Calculated properties

| Crystal | Space group | Case | Theory | Remark | Substitution energy [eV] |
|---|---|---|---|---|---|
| Ga4N3P | Pm | As substituting for N (site 3 of 3), 1 in 12 | vdW-DF2 | doubtful: it includes the strain energy of another functional's geometry | 1.00 |
| L12 FePd3 | - | cadmium-for-iron substitution, on 1 of 8 sublattice sites | HSE06 | doubtful: it includes the strain energy of another functional's geometry | -0.08 |